TPSSh run on melilite-type CuO₇Si₂Sr₂, N-on-O substitution (site 1 of 3), N doping level: 3.57% (remark: doubtful) finished: calculated largest eigenvalue gap in the neighborhood of the Fermi level = 2.116 eV
PBEsol+SOC run on anatase (O₂Ti) finished: calculated largest eigenvalue gap in the neighborhood of the Fermi level = 2.075 eV, calculated electronic gap between occupied and empty levels = 2.075 eV [measured: band gap = 3.21 eV (anatase, indirect)]